Computed values

Compound & Functional & Carbon-hydrogen distance in the activated complex (bond being broken) [Å] & TS imaginary mode frequency with a frozen slab (absolute value) [cm⁻¹] & net atomic Bader charges summed over the adsorbate in the transition state [e] & Change in forward activation energy on including zero-point energy [eV] \\
\hline
*CH₂CHC(C)O → *CHCHC(C)O + *H over Ru(10-15) & rev-vdW-DF2 & 1.67 & 826 & -1.24 & -0.16 \\
*CH₃C(O)CHC(CH₂)O → *CH₂C(O)CHC(CH₂)O + *H over Mo(321) & rev-vdW-DF2 & 1.46 & 841 & -1.93 & -0.12 \\
H loss from cyclo[C(CHC)CHCHCHCH]* to the surface, giving cyclo[C(CHC)CCHCHCH]* + H*, on Ir(111) & rev-vdW-DF2 & 1.56 & 866 & -0.60 & -0.17 \\
*HCN → *CN + *H over Rh(211) & rev-vdW-DF2 & 1.49 & 719 & -0.68 & -0.15 \\